Compound; System; Method; Remark; Lattice parameter [Å]; Change in electrostatic potential difference across the slab (vacuum above minus vacuum below) [mV]; Half the magnitude of the change in 2D out-of-plane polarization on switching [pC/m]
a bilayer of ZrSSe (Se-Zr-S from the bottom) on SnSe2 sliding from AbC AbC to AbC BcA stacking; sites lettered from the bottom, anions in capitals, strained to a common lattice; optB86b-vdW; not checked against measurements; 3.766; 56.1; 0.248